Measurements on unstrained ZrO2 (phase not stated) find a static permittivity of 25 (approximate value). When polar orthorhombic ZrO2 (+3% biaxial strain in the (100) plane, other dimensions held) is calculated with PBE, the static dielectric constant is 40.4.

When V2NiSi6 (Immm) is calculated with r2SCAN, the density of states within about 0.2 eV of the Fermi level is 0.462 states/eV per atom.